DFT results

1. Al(CH3)2Cl2* → Al(CH3)2Cl* + Cl* on the Al-terminated θ-CuAl2(001) surface: optB88-vdW//rev-vdW-DF2 (remark: this method puts whole depositions too far uphill) reaction energy (each species adsorbed separately) 0.00 eV
2. the reaction N2H4* + O* → NH2NH* + OH* on Ru(0001): r2SCAN+rVV10//rev-vdW-DF2 (remark: not checked against measurements) reaction energy (each species adsorbed separately) 0.00 eV
3. otherwise H-covered Si(001)-2×1, reaction Ge2H5* → GeH* + GeH4(g) (elimination from an adsorbed fragment; the group's GeH3 leaves with one of its own H atoms) at the two atoms of one dimer (Si-Ge2H5 and Si-H), 2.36 nm² cell: HSE06-D3(BJ)//r2SCAN+rVV10 (remark: not checked against measurements) reaction energy (to the separated products) 1.72 eV, reaction energy (to the adsorbed products, before desorption) 1.38 eV, desorption energy of the gaseous product 0.35 eV
4. dissociation of adsorbed Al(CH3)2ClI into adsorbed Al(CH3)ClI and CH3 on the Al-terminated Al3Ta(110) surface: RPBE//rev-vdW-DF2 (remark: this method puts whole depositions too far uphill) reaction energy (each species adsorbed separately) -0.25 eV
5. reaction cyclo[CH2CH2CH2CH2CH2CH2]* → cyclo[CH2CH2CH2CH2CH2CH]* + H* on Si-terminated hexagonal MoSi2(10-11): RPBE//rev-vdW-DF2 (remark: not checked against measurements) reaction energy (each species adsorbed separately) 0.09 eV
6. SiBrI* → SiI* + Br* on the Si-terminated NbSi2(10-12) surface: RPBE//rev-vdW-DF2 (remark: not checked against measurements; a pose with a barely broken bond is lower) reaction energy (each species adsorbed separately) -0.88 eV
7. amorphous SiO2 of ordinary density, built by bond switching, reaction Si-O + NH3 → Si-NH2 + H-O of one molecule with one Si-O bond, lowest found in a search over such bonds: r2SCAN on r2SCAN+rVV10 geometries (remark: the same calculation in r2SCAN+rVV10 missed its lab check on reaction energies; the glass is a bond-switching model) reaction energy (from the free gas and the empty glass, negative if favourable) -0.22 eV
8. clean (110) surface of molybdenum, reaction AlMe2(OiPr) → AlMe(OiPr)* + Me* (AlMe2(OiPr) = isopropoxodimethylaluminium), 1.12 nm² cell: RPBE//r2SCAN+rVV10 (remark: not checked against measurements) reaction energy (from the separated reactants to the adsorbed products, with the surface annealed) -1.32 eV